[RPBE//rev-vdW-DF2] CH2C(O)CHC(C)O on Ru(10-11) (remark: the same calculation in rev-vdW-DF2 missed its lab check): formation energy (against CH4(g), H2O(g) and H2(g)) = 7.03 eV
[r²SCAN+rVV10] dried a-SiO2 with strained, exposed Si atoms and 1.4 free OH groups per nm², O atom (bonded to S) of intact adsorbed MeSO3H, θ = 0.69 nm⁻² (remark: one small patch, and a learned potential made the glass; the surface is metastable, as it has a lower form; at best metastable, as a reacted form is lower): bond length O-S = 1.42 Å, height above the adsorbate-free surface's top heavy atom = 2.3 Å
[rev-vdW-DF2] NMe3 adsorbed on bare Co(0001), undissociated, 1.19 molecules/nm² (remark: the same calculation in r2SCAN+rVV10 missed its lab check): adsorption energy (negative if bound) = -1.01 eV
[harmonic transition-state theory on rev-vdW-DF2] the reaction CH2CHC* + O* → CH2CC* + OH* on Ir(211) (remark: this method missed its lab check on barriers): log10 of the forward rate constant in s⁻¹ (200 °C, per site at unit coverages) = -3.7, log10 of the forward rate constant in s⁻¹ (300 °C, per site at unit coverages) = -0.7, log10 of the forward rate constant in s⁻¹ (400 °C, per site at unit coverages) = 1.4, log10 of the backward rate constant in s⁻¹ (300 °C, per site at unit coverages) = -1.7
[rev-vdW-DF2] reaction CH2C(CH2)C(CH)CH* → CH2C(CH2)CCH* + CH* on Ru/Si-terminated CsCl-type RuSi(110) (remark: the surface itself rearranges): C-C distance in the transition state (breaking bond) = 1.95 Å, magnitude of the transition state's imaginary frequency (rigid slab) = 468 cm-1, net Bader charge on the adsorbate in the transition state = -2.46 e, zero-point correction to the forward barrier = -0.06 eV
[HISS] β-Si3N4 (P63/m), B on Si's site, net spin 1 μB at charge 0 and 0 μB at charge -1 (remark: such values missed their lab check): relaxation energy (charge 0, from the geometry of charge -1) = 0.98 eV, Huang Rhys factor (charge 0, from the geometry of charge -1) = 15, effective phonon energy (charge 0, along the 0/-1 configuration coordinate) = 60 meV, relaxation energy (charge -1, from the geometry of charge 0) = 1.18 eV, Huang Rhys factor (charge -1, from the geometry of charge 0) = 15, effective phonon energy (charge -1, along the 0/-1 configuration coordinate) = 73 meV
[ωB97M-V with measured sublimation enthalpies and rev-vdW-DF2's formation energy of the solid] reaction TaCl5(g) + 9 SiH3Cl(g) → TaSi2(s) + 7 SiH2Cl2(g) + 13/2 H2(g) (remark: this method missed its lab check): reaction enthalpy at 298 K = -2.85 eV
[r²SCAN ΔSCF on r²SCAN+rVV10 geometries] Si(100)-(2×1), with one OH and one H on each dimer, and every OH on the same side of the row, Al atom (bonded to 3 C, and to O of the surface) of intact adsorbed AlMe3, coverage 0.85 per nm² (remark: not checked against measurements; at best metastable, as a reacted form is lower): core-level Al 2p3/2 binding-energy shift (relative to Al bonded to 3 C in gaseous AlMe3) = -2.55 eV, initial-state part of the Al 2p3/2 shift (relative to Al bonded to 3 C in gaseous AlMe3) = -1.04 eV, final-state (screening) part of the Al 2p3/2 shift (relative to Al bonded to 3 C in gaseous AlMe3) = -1.51 eV